DFT results

r2SCAN+rVV10 predicts that defect chalcopyrite cadmium gallium selenide has an average Bader charge of Cd of 0.80 e, an average Bader charge of Ga of 1.07 e and an average Bader charge of Se of -0.74 e.

r2SCAN predicts that tetragonal PaF4 (protactinium tetrafluoride) [No. 114] has an average Bader charge of Pa of 3.01 e and an average Bader charge of F of -0.75 e.

r2SCAN predicts that cubic Rh6Zr2C [No. 225] has an average Bader charge of Zr of 1.80 e, an average Bader charge of Rh of -0.49 e and an average Bader charge of C of -0.64 e.

r2SCAN gives LaCuAl [P-62m] an average Bader charge of La of 1.26 e, an average Bader charge of Cu of -1.30 e and an average Bader charge of Al of 0.04 e.

r2SCAN predicts that rhombohedral AgPd6Ba2B [No. 166] has an average Bader charge of Ba of 1.27 e, an average Bader charge of Pd of -0.41 e, an average Bader charge of Ag of -0.33 e and an average Bader charge of B of 0.23 e.

r2SCAN gives orthorhombic Ga2AgLa [No. 62] an average Bader charge of La of 1.40 e, an average Bader charge of Ag of -0.50 e and an average Bader charge of Ga of -0.45 e.

r2SCAN predicts that orthorhombic GaV12Si3 [No. 47] has an average Bader charge of V of 0.47 e, an average Bader charge of Ga of -1.21 e and an average Bader charge of Si of -1.48 e.

r2SCAN+rVV10 gives triclinic Hg6As2ICl2 [No. 2] an average Bader charge of Hg of 0.25 e, an average Bader charge of As of 0.02 e, an average Bader charge of I of -0.40 e and an average Bader charge of Cl of -0.57 e.